Relaxed structures from a DFT study of interstitial H near the interface of nitrided SiO2 on 4H-SiC(11-20)

They can include metastable forms and reference structures, such as a clean host or a free molecule. Learned potentials proposed many of the starting structures, and made any amorphous part.

A periodic cell (C68H5N12O60Si107, net moment 1 μB), relaxed in r2SCAN:
252
Lattice="10.6618 0 0 0 10.0772 0 0.2082 1.0451 27.3764" pbc="T T T"
Si 2.629 0.162 0.592
C 2.719 2.124 0.555
Si 0.941 2.874 0.632
Si 8.012 0.399 0.722
Si 9.941 5.381 0.704
Si 6.186 7.815 0.711
C 6.298 9.688 0.699
Si 6.266 2.849 0.781
Si 4.582 5.279 0.77
Si 0.931 7.834 0.77
N 0.999 9.598 0.845
N 7.851 2.149 0.907
N 0.867 4.638 0.851
N 6.208 4.602 0.893
N 4.615 7.032 0.904
N 10.006 7.132 0.902
C 0.036 2.122 2.129
C 8.928 4.662 2.135
C 7.198 7.167 2.147
C 3.613 9.653 2.122
Si 0.07 0.233 2.166
Si 5.37 0.26 2.196
C 5.342 2.142 2.241
Si 3.577 2.739 2.196
Si 8.907 2.772 2.175
C 3.577 4.635 2.212
Si 1.814 5.267 2.2
Si 7.158 5.28 2.195
C 1.869 7.147 2.218
Si 3.638 7.747 2.205
Si 8.973 7.796 2.179
C 8.956 9.696 2.151
Si 2.713 0.212 3.705
Si 8.063 0.242 3.729
C 2.688 2.112 3.72
C 8.057 2.144 3.746
Si 0.913 2.746 3.717
C 0.929 4.639 3.744
Si 9.816 5.277 3.728
C 9.824 7.178 3.746
Si 6.292 7.793 3.728
C 0.933 9.68 3.734
C 6.28 9.685 3.723
Si 6.265 2.761 3.758
C 6.278 4.655 3.754
Si 4.488 5.268 3.755
C 4.511 7.169 3.761
Si 0.951 7.787 3.75
Si 0.054 0.233 5.276
Si 5.388 0.232 5.266
C 0.044 2.126 5.269
C 5.375 2.127 5.282
Si 3.594 2.744 5.268
Si 8.933 2.755 5.283
C 3.598 4.634 5.282
C 8.933 4.644 5.269
Si 1.821 5.266 5.279
Si 7.158 5.277 5.284
C 1.836 7.163 5.282
C 7.17 7.171 5.269
Si 3.614 7.79 5.285
Si 8.944 7.794 5.28
C 3.608 9.679 5.258
C 8.939 9.682 5.27
C 2.71 2.125 6.813
C 8.041 2.129 6.82
Si 0.934 2.749 6.81
Si 6.264 2.754 6.816
C 0.936 4.638 6.815
C 6.268 4.642 6.817
Si 4.491 5.269 6.817
Si 9.825 5.273 6.808
C 4.499 7.166 6.822
C 9.831 7.167 6.813
Si 0.946 7.789 6.814
Si 6.275 7.792 6.806
C 0.942 9.678 6.819
C 6.272 9.68 6.805
Si 2.717 10.309 6.807
Si 8.049 10.312 6.81
C 5.375 2.128 8.346
C 10.708 2.124 8.35
C 8.933 4.638 8.343
Si 1.826 5.269 8.349
Si 7.159 5.273 8.349
C 1.836 7.164 8.345
C 7.167 7.167 8.338
Si 8.943 7.789 8.345
C 8.94 9.678 8.347
Si 5.383 10.312 8.341
Si 8.931 2.749 8.357
Si 3.599 2.751 8.356
C 3.601 4.639 8.351
Si 3.611 7.791 8.357
C 3.605 9.68 8.351
Si 10.715 10.308 8.362
C 2.706 2.126 9.903
C 8.038 2.125 9.897
Si 0.927 2.744 9.893
Si 6.261 2.754 9.88
C 0.933 4.633 9.884
C 6.268 4.642 9.884
Si 4.494 5.272 9.883
Si 9.82 5.265 9.879
C 4.507 7.169 9.896
C 9.837 7.16 9.874
Si 0.952 7.786 9.879
Si 6.283 7.792 9.876
C 0.944 9.675 9.912
C 6.275 9.679 9.871
Si 2.719 10.307 9.899
Si 8.052 10.308 9.887
C 5.375 2.138 11.411
C 10.701 2.12 11.431
Si 8.916 2.737 11.448
Si 3.587 2.756 11.445
C 3.61 4.648 11.416
C 8.923 4.63 11.415
Si 1.827 5.257 11.414
Si 7.149 5.275 11.421
C 1.848 7.164 11.401
C 7.174 7.172 11.405
Si 3.628 7.791 11.44
Si 8.962 7.786 11.409
C 3.608 9.687 11.446
C 8.94 9.676 11.424
Si 5.395 10.313 11.403
Si 10.715 10.299 11.464
Si 9.85 5.275 12.938
C 9.888 7.158 12.938
C 6.289 9.679 12.943
C 2.664 2.136 13.032
C 8.007 2.096 13.013
Si 0.886 2.71 13.003
Si 6.245 2.762 12.964
C 0.932 4.614 12.969
C 6.245 4.653 12.987
Si 4.474 5.281 12.972
C 4.549 7.164 13.012
Si 0.993 7.781 12.952
Si 6.317 7.788 12.967
Si 2.707 10.329 12.996
Si 8.067 10.279 12.989
C 0.952 9.666 13.065
N 5.225 2.134 14.248
N 2.006 7.106 14.224
N 10.571 1.984 14.31
N 3.5 4.618 14.292
C 8.861 4.56 14.325
N 7.325 7.134 14.269
N 9.01 9.568 14.325
Si 1.895 5.363 14.386
Si 7.21 5.377 14.445
Si 8.942 7.803 14.411
Si 5.354 10.448 14.367
Si 8.981 2.722 14.52
Si 3.646 2.868 14.46
Si 3.584 7.819 14.476
C 3.653 9.683 14.476
Si 10.6 10.313 14.551
H 3.142 10.041 15.38
O 6.36 10.114 15.579
O 0.98 5.165 15.728
O 9.682 7.174 15.716
H 8.412 2.248 15.799
O 6.435 4.942 15.792
O 4.133 7.323 15.926
O 3.148 2.531 15.994
O 0.454 9.886 16.073
Si 10.712 6.236 16.562
O 4.144 4.7 17.131
Si 5.729 5.069 17.219
Si 6.393 10.022 17.163
H 0.944 7.135 17.282
Si 3.336 3.33 17.411
Si 4.621 7.613 17.438
O 9.776 5.346 17.563
O 5.118 9.14 17.608
O 7.754 9.32 17.619
Si 0.545 9.977 17.708
O 6.424 1.422 17.767
O 5.831 6.585 17.757
O 0.393 1.451 18.102
O 1.902 3.583 18.089
O 6.412 4.019 18.234
O 1.967 9.465 18.291
O 4.231 2.515 18.501
O 3.439 7.369 18.514
O 10.085 9.153 18.558
Si 5.841 2.582 18.702
Si 0.943 2.654 19.008
Si 8.538 9.294 19.024
Si 9.971 5.058 19.141
O 10.306 3.51 19.446
Si 2.771 8.562 19.378
O 0.588 5.95 19.586
O 7.952 8.034 19.843
O 8.279 10.61 19.944
O 8.697 5.514 20.035
O 3.977 9.391 20.064
O 6.326 2.359 20.211
O 1.81 2.144 20.273
O 1.834 7.992 20.573
Si 0.756 6.847 20.916
Si 8.502 6.912 20.854
Si 7.233 1.248 20.963
O 9.966 7.457 21.321
Si 4.58 9.838 21.492
O 6.166 10.207 21.487
Si 2.334 1.845 21.757
O 3.753 1.091 21.872
O 8.106 2.018 22.095
O 1.156 5.851 22.128
O 7.515 6.698 22.103
O 1.177 0.951 22.468
O 4.312 8.625 22.53
O 2.572 3.192 22.635
O 9.757 4.156 22.669
O 7.062 4.265 22.93
Si 8.383 3.32 23.031
Si 0.225 5.188 23.279
Si 6.854 5.83 23.314
O 5.306 6.326 23.531
Si 4.939 7.901 23.828
O 10.164 6.369 24.07
O 6.389 8.556 24.052
Si 1.018 10.82 24.064
Si 2.308 3.374 24.224
O 1.205 4.53 24.371
O 10.127 10.713 24.427
O 1.894 9.558 24.52
O 8.617 2.806 24.558
O 7.652 6.006 24.721
O 1.654 2.025 24.825
O 7.552 10.55 25.007
O 3.625 3.705 25.081
O 4.004 8.217 25.124
O 8.872 8.278 25.081
Si 8.898 1.346 25.186
Si 9.057 6.676 25.176
Si 7.417 8.961 25.2
Si 2.843 9.159 25.766
Si 4.049 3.979 26.614
O 9.481 6.117 26.63
O 6.877 8.412 26.613
O 3.386 10.48 26.606
O 9.169 1.32 26.773
O 5.601 3.464 26.828
H 0.399 3.604 26.781
O 4.112 5.609 26.835
O 1.886 8.355 26.795
H 5.966 11.079 27.185

A periodic cell (C68H5N12O60Si107, charge +1), relaxed in r2SCAN:
252
Lattice="10.6618 0 0 0 10.0772 0 0.2082 1.0451 27.3764" pbc="T T T"
Si 2.634 0.172 0.6
C 2.724 2.133 0.562
Si 0.949 2.884 0.636
Si 8.015 0.402 0.731
Si 9.952 5.389 0.682
Si 6.197 7.818 0.71
C 6.303 9.691 0.7
Si 6.27 2.856 0.782
Si 4.588 5.289 0.777
Si 0.934 7.843 0.775
N 1.004 9.607 0.85
N 7.855 2.153 0.907
N 0.877 4.646 0.852
N 6.213 4.609 0.896
N 4.622 7.042 0.904
N 10.008 7.139 0.899
C 0.042 2.131 2.132
C 8.934 4.671 2.123
C 3.618 9.662 2.128
Si 0.075 0.242 2.17
Si 5.375 0.267 2.198
C 5.348 2.15 2.244
Si 3.583 2.748 2.202
Si 8.913 2.78 2.174
C 3.583 4.645 2.219
Si 1.819 5.276 2.203
Si 7.164 5.288 2.196
C 1.873 7.157 2.223
C 7.203 7.175 2.152
Si 3.645 7.756 2.207
Si 8.978 7.802 2.18
C 8.962 9.703 2.159
Si 2.719 0.223 3.709
Si 8.069 0.253 3.734
C 2.694 2.122 3.728
Si 0.919 2.756 3.721
C 0.934 4.649 3.749
Si 9.821 5.287 3.725
Si 6.297 7.803 3.731
C 0.938 9.691 3.741
C 6.286 9.695 3.728
C 8.064 2.155 3.75
Si 6.271 2.771 3.761
C 6.284 4.665 3.759
Si 4.494 5.279 3.76
C 4.516 7.179 3.766
C 9.829 7.188 3.75
Si 0.956 7.798 3.755
Si 0.06 0.245 5.28
Si 5.393 0.244 5.269
C 0.05 2.138 5.277
C 5.381 2.139 5.289
Si 3.6 2.756 5.273
Si 8.939 2.767 5.287
C 3.603 4.646 5.291
C 8.938 4.656 5.274
Si 1.826 5.278 5.283
Si 7.163 5.288 5.287
C 1.84 7.175 5.29
C 7.174 7.182 5.277
Si 3.619 7.802 5.288
Si 8.948 7.805 5.284
C 3.613 9.691 5.265
C 8.945 9.694 5.279
C 2.716 2.139 6.822
C 8.048 2.143 6.829
Si 0.94 2.763 6.815
Si 6.27 2.767 6.82
C 0.94 4.651 6.826
C 6.273 4.656 6.828
Si 4.495 5.283 6.823
Si 9.829 5.286 6.814
C 4.503 7.179 6.829
C 9.835 7.18 6.823
Si 0.949 7.803 6.819
Si 6.279 7.805 6.81
C 0.947 9.691 6.828
C 6.277 9.693 6.813
Si 2.721 10.322 6.811
Si 8.054 10.326 6.815
C 7.17 7.181 8.349
Si 5.387 10.326 8.344
C 5.38 2.143 8.357
C 10.714 2.139 8.361
Si 3.604 2.765 8.361
Si 8.937 2.764 8.364
C 3.605 4.654 8.365
C 8.938 4.653 8.36
Si 1.829 5.284 8.357
Si 7.163 5.288 8.355
C 1.838 7.179 8.357
Si 3.614 7.806 8.359
Si 8.946 7.804 8.352
C 3.61 9.695 8.36
C 8.944 9.693 8.36
Si 10.72 10.323 8.366
C 2.712 2.142 9.916
C 8.043 2.142 9.912
Si 0.932 2.76 9.9
Si 6.267 2.77 9.885
C 0.937 4.649 9.9
C 6.271 4.658 9.899
Si 4.497 5.289 9.893
Si 9.823 5.282 9.894
C 4.51 7.185 9.904
C 9.839 7.177 9.891
Si 0.955 7.801 9.887
Si 6.287 7.808 9.879
C 0.948 9.691 9.923
C 6.279 9.695 9.879
Si 2.723 10.323 9.902
Si 8.057 10.325 9.894
C 10.706 2.136 11.445
C 5.382 2.155 11.423
Si 3.594 2.773 11.449
C 8.922 4.647 11.448
C 3.615 4.664 11.441
Si 1.828 5.276 11.425
Si 7.152 5.294 11.428
C 1.848 7.182 11.419
C 7.179 7.19 11.417
Si 3.628 7.809 11.437
Si 8.966 7.807 11.42
C 8.943 9.698 11.442
Si 5.399 10.33 11.403
Si 8.921 2.752 11.457
C 3.611 9.705 11.456
Si 10.719 10.316 11.469
C 6.295 9.7 12.947
C 8.021 2.132 13.042
C 2.665 2.155 13.049
Si 0.886 2.728 13.011
Si 6.255 2.778 12.968
C 0.925 4.633 12.984
C 6.261 4.668 13.015
Si 4.479 5.302 12.989
Si 9.836 5.291 12.955
C 4.555 7.182 13.008
C 9.887 7.177 12.963
Si 0.995 7.798 12.97
Si 6.321 7.806 12.966
Si 2.707 10.345 12.999
Si 8.074 10.304 13.003
C 0.954 9.685 13.08
N 2.018 7.117 14.25
N 10.577 2.011 14.337
N 5.23 2.156 14.258
N 3.498 4.646 14.337
N 7.315 7.144 14.285
Si 3.658 2.893 14.445
Si 1.872 5.382 14.404
Si 7.229 5.389 14.448
Si 8.936 7.824 14.435
N 9.009 9.586 14.353
Si 5.354 10.468 14.355
Si 8.988 2.765 14.536
Si 3.594 7.836 14.453
C 3.657 9.699 14.483
C 8.981 4.673 14.554
Si 10.6 10.331 14.558
H 3.14 10.047 15.387
O 6.371 10.143 15.567
O 0.92 5.168 15.744
H 8.41 2.275 15.809
O 6.373 4.945 15.795
O 9.636 7.117 15.755
Si 9.969 5.507 15.911
O 4.228 7.342 15.888
O 3.21 2.577 16.022
O 0.452 9.886 16.077
Si 6.427 10.093 17.143
O 4.05 4.814 17.306
Si 5.81 5.153 17.251
O 9.505 5.05 17.398
Si 4.682 7.716 17.382
Si 3.277 3.26 17.464
O 5.131 9.231 17.614
O 7.767 9.373 17.607
O 6.439 1.504 17.726
H 3.513 5.563 17.672
Si 0.535 9.941 17.706
O 5.866 6.66 17.766
O 0.418 1.417 18.122
O 1.867 3.575 18.116
O 6.355 4.069 18.275
O 1.961 9.388 18.258
O 3.45 7.304 18.375
O 4.241 2.544 18.527
O 10.08 9.128 18.567
Si 5.857 2.594 18.729
Si 0.888 2.636 19.044
Si 9.834 5.004 18.978
Si 8.531 9.284 19.025
O 0.429 5.983 19.305
Si 2.748 8.453 19.325
O 10.247 3.501 19.419
O 7.882 8.025 19.796
O 8.584 5.493 19.888
O 8.284 10.597 19.95
O 3.974 9.21 20.039
O 6.34 2.344 20.219
O 1.774 2.172 20.295
O 1.809 7.818 20.466
Si 0.652 6.73 20.736
Si 8.422 6.861 20.773
Si 7.218 1.197 20.977
O 9.905 7.381 21.204
O 6.141 10.137 21.414
Si 4.562 9.743 21.453
O 3.734 1.013 21.736
Si 2.343 1.813 21.758
O 1.026 5.662 21.89
O 7.459 6.621 22.031
O 8.046 1.948 22.14
O 1.185 0.94 22.478
O 4.303 8.582 22.538
O 2.674 3.131 22.636
O 9.676 4.093 22.638
O 6.998 4.215 22.932
Si 8.318 3.271 23.056
Si 10.836 5.126 23.172
Si 6.836 5.791 23.3
O 5.3 6.304 23.55
Si 4.942 7.88 23.85
O 10.176 6.349 23.962
O 6.398 8.529 24.048
Si 1.023 10.824 24.081
Si 2.328 3.372 24.205
O 1.207 4.517 24.239
O 10.13 10.723 24.429
O 1.908 9.566 24.528
O 8.579 2.789 24.582
O 7.693 5.976 24.667
O 1.658 2.039 24.822
O 8.888 8.255 25.032
O 7.561 10.522 25.007
O 3.612 3.74 25.089
Si 9.101 6.656 25.115
O 4.012 8.22 25.137
Si 8.894 1.33 25.202
Si 7.434 8.933 25.196
Si 2.853 9.166 25.781
Si 4.049 3.994 26.624
O 9.544 6.124 26.575
O 6.909 8.398 26.619
O 3.393 10.49 26.613
O 9.173 1.309 26.784
O 5.601 3.475 26.828
H 0.414 3.617 26.778
O 4.115 5.623 26.842
O 1.89 8.361 26.801
H 5.972 11.086 27.186

A periodic cell (C68H5N12O60Si107, charge +1), relaxed in r2SCAN:
252
Lattice="10.6618 0 0 0 10.0772 0 0.2082 1.0451 27.3764" pbc="T T T"
Si 2.636 0.181 0.604
C 2.726 2.139 0.568
Si 0.952 2.887 0.639
Si 8.02 0.405 0.73
Si 9.958 5.394 0.664
Si 6.206 7.819 0.706
C 6.308 9.693 0.701
Si 6.27 2.858 0.782
Si 4.592 5.294 0.781
Si 0.937 7.85 0.775
N 7.856 2.155 0.909
N 0.881 4.65 0.852
N 6.215 4.611 0.898
N 4.63 7.046 0.906
N 10.011 7.143 0.897
N 1.008 9.612 0.856
C 0.045 2.133 2.136
C 8.939 4.673 2.113
C 3.622 9.664 2.131
Si 0.078 0.244 2.175
Si 5.38 0.267 2.2
C 5.351 2.15 2.247
Si 3.587 2.75 2.206
Si 8.915 2.783 2.174
C 3.587 4.647 2.224
Si 1.823 5.278 2.204
Si 7.169 5.289 2.196
C 1.878 7.159 2.223
C 7.208 7.176 2.153
Si 3.65 7.759 2.208
Si 8.982 7.803 2.18
C 8.966 9.704 2.161
Si 2.723 0.222 3.714
Si 8.073 0.252 3.735
C 2.698 2.122 3.733
Si 0.922 2.756 3.724
Si 9.826 5.286 3.72
Si 6.301 7.802 3.732
C 0.943 9.69 3.746
C 6.29 9.694 3.731
C 8.068 2.155 3.752
Si 6.275 2.77 3.763
C 0.938 4.648 3.751
C 6.289 4.664 3.76
Si 4.498 5.278 3.764
C 4.52 7.179 3.769
C 9.834 7.187 3.751
Si 0.961 7.797 3.757
Si 0.065 0.241 5.286
Si 5.398 0.241 5.273
C 0.055 2.135 5.282
C 5.386 2.136 5.293
Si 3.604 2.752 5.278
Si 8.943 2.764 5.288
C 3.607 4.642 5.297
C 8.943 4.653 5.273
Si 1.83 5.275 5.288
Si 7.168 5.285 5.288
C 1.844 7.172 5.295
C 7.178 7.179 5.279
Si 3.623 7.799 5.292
Si 8.953 7.802 5.285
C 3.618 9.688 5.271
C 8.949 9.691 5.282
C 2.721 2.133 6.83
C 8.053 2.138 6.832
Si 0.945 2.757 6.821
Si 6.274 2.761 6.824
C 0.945 4.646 6.833
C 6.277 4.65 6.83
Si 4.499 5.277 6.829
Si 9.834 5.281 6.814
C 4.507 7.173 6.835
C 9.84 7.175 6.826
Si 0.954 7.797 6.826
Si 6.283 7.8 6.812
C 0.952 9.686 6.835
C 6.281 9.688 6.818
Si 2.727 10.316 6.818
Si 8.059 10.32 6.818
Si 5.392 10.319 8.35
C 5.385 2.135 8.361
C 10.72 2.132 8.37
Si 3.609 2.756 8.37
Si 8.942 2.756 8.366
C 3.609 4.645 8.375
C 8.943 4.646 8.36
Si 1.834 5.276 8.366
Si 7.168 5.281 8.356
C 1.843 7.171 8.368
C 7.175 7.174 8.35
Si 3.618 7.797 8.367
Si 8.951 7.797 8.354
C 3.614 9.687 8.37
C 8.949 9.685 8.363
Si 0.064 10.315 8.374
C 2.717 2.131 9.928
C 8.048 2.133 9.915
Si 0.939 2.75 9.91
Si 6.27 2.758 9.89
C 0.943 4.64 9.914
C 6.274 4.647 9.899
Si 4.5 5.277 9.903
Si 9.829 5.273 9.891
C 4.513 7.174 9.913
C 9.846 7.168 9.895
Si 0.962 7.791 9.902
Si 6.29 7.799 9.879
C 0.954 9.68 9.934
C 6.283 9.686 9.887
Si 2.729 10.312 9.916
Si 8.062 10.315 9.896
C 5.385 2.141 11.429
C 8.927 4.638 11.443
Si 1.841 5.263 11.442
Si 7.151 5.284 11.421
C 1.855 7.168 11.441
C 7.185 7.179 11.413
Si 8.974 7.799 11.421
C 8.949 9.689 11.445
Si 5.402 10.318 11.414
C 10.713 2.125 11.457
Si 8.927 2.741 11.457
Si 3.597 2.752 11.468
C 3.618 4.645 11.456
Si 3.634 7.796 11.451
C 3.616 9.691 11.473
Si 10.729 10.302 11.481
Si 9.865 5.284 12.927
C 8.02 2.122 13.039
Si 0.898 2.706 13.026
Si 6.247 2.756 12.978
C 0.94 4.617 13.005
C 6.248 4.649 13.01
Si 4.468 5.288 13.002
C 4.553 7.164 13.014
C 9.904 7.169 12.97
Si 1.018 7.785 13.002
Si 6.314 7.798 12.954
C 6.297 9.688 12.959
Si 2.724 10.317 13.033
Si 8.072 10.297 12.999
C 2.675 2.132 13.073
C 0.964 9.669 13.096
N 10.578 1.994 14.347
N 5.234 2.132 14.269
N 2.032 7.092 14.306
N 7.322 7.132 14.252
N 9.008 9.586 14.345
N 3.483 4.628 14.374
Si 7.265 5.375 14.374
Si 8.92 7.841 14.408
Si 5.368 10.444 14.392
Si 8.993 2.748 14.52
Si 3.652 2.845 14.503
C 8.999 4.658 14.485
Si 1.834 5.368 14.461
Si 3.645 7.788 14.517
C 3.675 9.658 14.523
Si 10.607 10.313 14.572
H 3.165 10.015 15.429
O 6.387 10.13 15.598
H 8.411 2.313 15.813
O 6.661 4.879 15.809
O 0.791 5.176 15.801
Si 9.856 5.539 15.842
O 9.57 7.139 15.766
O 4.392 7.216 15.866
O 3.203 2.535 16.059
H 4.025 5.011 16.055
O 0.445 9.84 16.075
O 4.048 4.839 17.021
Si 6.432 10.001 17.179
Si 7.007 5.168 17.331
Si 3.339 3.446 17.426
O 8.911 5.207 17.379
Si 4.905 7.387 17.399
O 5.314 8.938 17.621
O 7.89 9.495 17.597
O 6.276 6.527 17.75
Si 0.627 9.863 17.702
O 6.21 1.37 17.813
O 0.603 1.338 18.124
O 1.872 3.618 18.066
O 2.033 9.169 18.125
O 6.747 3.912 18.249
O 3.692 7.138 18.439
O 4.283 2.843 18.599
O 10.15 9.134 18.62
Si 5.874 2.626 18.735
Si 0.905 2.674 18.945
Si 9.638 4.978 18.955
Si 8.593 9.33 19.036
O 10.128 3.461 19.086
O 0.237 5.961 19.148
Si 2.866 8.293 19.223
O 7.909 8.043 19.754
O 8.469 5.467 19.949
O 3.965 9.168 20.004
O 8.312 10.609 19.999
O 6.35 2.368 20.235
O 1.63 2.36 20.339
O 1.848 7.646 20.309
Si 0.621 6.664 20.597
Si 8.403 6.903 20.781
Si 7.196 1.206 20.983
O 9.921 7.368 21.135
Si 4.523 9.764 21.393
O 6.108 10.143 21.382
O 3.681 1.046 21.575
Si 2.315 1.876 21.714
O 0.94 5.564 21.741
O 7.465 6.693 22.056
O 7.987 1.938 22.187
O 1.189 0.983 22.468
O 4.267 8.658 22.542
O 2.731 3.136 22.639
O 9.646 4.052 22.617
O 6.982 4.259 22.922
Si 8.272 3.275 23.068
Si 10.807 5.107 23.094
Si 6.82 5.832 23.301
O 5.285 6.354 23.528
Si 4.925 7.933 23.831
O 10.143 6.335 23.885
O 6.385 8.565 24.048
Si 1.016 10.871 24.068
Si 2.333 3.404 24.184
O 1.214 4.555 24.157
O 10.12 10.774 24.411
O 1.887 9.609 24.533
O 8.534 2.819 24.604
O 7.678 6 24.671
O 1.642 2.087 24.815
O 8.894 8.264 24.997
O 7.562 10.533 25.024
O 3.597 3.776 25.095
Si 9.109 6.663 25.078
O 3.998 8.251 25.127
Si 8.885 1.358 25.204
Si 7.44 8.942 25.19
Si 2.84 9.194 25.773
O 9.58 6.144 26.538
Si 4.045 4.006 26.627
O 6.932 8.398 26.619
O 3.39 10.509 26.612
O 9.182 1.324 26.785
O 5.597 3.482 26.83
H 0.418 3.624 26.779
O 4.114 5.633 26.849
O 1.89 8.377 26.797
H 5.977 11.088 27.188
